DFT results

At the r²SCAN+rVV10 level, C₁₀H₈Cl₄N₂Zn (space group P1̄, no. 2) shows a first-neighbor distance r(H–C) of 1.08 Å, a first-neighbor distance r(N–C) of 1.34 Å, a shortest C–C bond length of 1.38 Å, a first-neighbor distance r(C–Cl) of 1.72 Å, a first-neighbor distance r(N–Zn) of 2.03 Å and a first-neighbor distance r(Zn–Cl) of 2.21 Å. According to DFT-r2SCAN, Hf2Co7 (space group Fmmm) has a shortest Co–Co bond length of 2.27 Å and a first-neighbor distance r(Hf–Co) of 2.69 Å.